DFT results

formula  system  theory  remark  harmonic vibrational frequency [cm^-1]  harmonic frequency with H replaced by D [cm^-1]
α-cristobalite SiO2(101) with 4.9 single silanols per nm²  band of the Si-O stretch of OH bonded to Si (mixed with the symmetric N-C stretch of CH3 bonded to N; one mode per cell) at the reacting site after the step O-H* + HfCp(NMe2)3 → O-Hf(NMe2)3* + CpH, 1.6 nm² cell  r²SCAN+rVV10  such values missed their lab check in r2SCAN+rVV10; the product may have lower forms  980  976